{"formula": "tetragonal (P42/nmc) ZrO2 with Y on 6.25% of the cation sites and V on 6.25% of the cation sites", "case": "stress-free, one quasi-random Zr28Y2V2O64 cell", "xc": "DFT-r2SCAN", "remark": "the same calculation in r2SCAN+rVV10 missed its lab check", "mean static dielectric constant at fixed strain": 39.7, "smallest principal value of εr^S (static)": 22.9, "intermediate principal component of the static permittivity tensor (clamped)": 45.8, "highest principal component of the static clamped-strain permittivity": 50.5}
{"formula": "SrHfO₃ in the perovskite structure with 1 In and 1 F substituting for Hf and O, respectively, per 8 f.u.", "case": "lowest-energy config. found, stress = 0, SG P1, pseudocubic a ≤ b ≤ c, single domain, 0 K, const. strain", "xc": "r²SCAN+rVV10 with PBEsol's Born charges and ε∞", "remark": "this method missed its lab check", "average static dielectric constant": 24.6, "total (electronic + ionic) dielectric constant along a": 23.6, "static permittivity in the b direction": 23.7, "static dielectric constant along c": 26.5}
{"formula": "tetragonal (P42/nmc) HfO2 with Ca on 3.12% of the cation sites, compensating vacancies on 1.56% of the O sites and uncompensated vacancies on 1.56% of the O sites", "case": "stress-free, one quasi-random Hf31CaO62 cell", "xc": "DFT-PBEsol", "remark": "the same calculation in r2SCAN+rVV10 missed its lab check; the tetragonal cell is distorted, and is tetragonal only on average", "mean static dielectric constant at fixed strain": 35.5, "smallest principal value of εr^S (static)": 23.2, "intermediate principal component of the static permittivity tensor (clamped)": 39.7, "highest principal component of the static clamped-strain permittivity": 43.6}
{"formula": "tetragonal (P42/nmc) ZrO2 with Al on 12.5% of the cation sites and compensating vacancies on 3.12% of the O sites", "case": "clamped to the polar phase's (111) plane at -2% biaxial strain, in its own lowest orientation, one quasi-random Zr28Al4O62 cell", "xc": "DFT-PBEsol", "remark": "the same calculation in r2SCAN+rVV10 missed its lab check; the tetragonal cell is distorted, and is tetragonal only on average", "mean static dielectric constant at fixed strain": 28.3, "static relative permittivity perpendicular to the film plane, strain held fixed, 4-fold axis inclined about 55° to the normal": 28.7, "smallest principal value of εr^S (static)": 23.4, "intermediate principal component of the static permittivity tensor (clamped)": 28.8, "highest principal component of the static clamped-strain permittivity": 32.7}